| Formula | System | Method | Remark | Result |
|---|---|---|---|---|
| layered hexagonal (held flat) Al0.75Sc0.25N with Hf on 6.25% of the cation sites and compensating vacancies on 2.08% of the cation sites | stress-free, one quasi-random Al32Sc12Hf3N48 cell | r²SCAN+rVV10 | not checked against measurements | energy relative to the wurtzite phase 81.1 meV per formula unit |
| gaseous nPr | name: propyl radical | ωB97M-V//ωB97X-D3(BJ) | - | C 2p share of the orbital emptied by vertical ionization 88 %; H 1s share of the orbital emptied by vertical ionization 11 %; root-mean-square radius of the orbital emptied by vertical ionization 1.4 Å |
| fluorinated rutile SnO<sub>2</sub>(110) surface with F coverage of 9.3 nm⁻² | reaction Sn(acac)4* → Sn vacancy + Sn(acac)4(g) at a top Sn atom (originally bonded to 5 O and 1 F), periodic surface cell, 1.29 nm² in area | rev-vdW-DF2//r²SCAN+rVV10 | not checked against measurements; a state may be metastable; crowded by its periodic images; sensitive to the slab's thickness | desorption energy of the etch product 2.59 eV |
| Ge-alloyed polar Pca2₁ ZrO<sub>2</sub> with Ge on 6.25% of cation sites | on a (001) polar-phase template at +1% epitaxial strain, in its own energetically favored orientation, one Zr<sub>30</sub>Ge<sub>2</sub>O<sub>64</sub> quasirandom configuration | r2SCAN | not checked against measurements | energy relative to the polar Pca21 film -4.3 meV per formula unit |